Simulation summary

* Sr/Zr co-doped zinc-blende GaN (4.17% Sr and 4.17% Zr, as fractions of cation sites), fully relaxed, single Ga₄₄Sr₂Zr₂N₄₈ SQS: r2SCAN+rVV10 average QTAIM atomic charge of Ga 1.64 e, average QTAIM atomic charge of Zr 2.29 e, average QTAIM atomic charge of Sr 1.41 e, average QTAIM atomic charge of N -1.66 e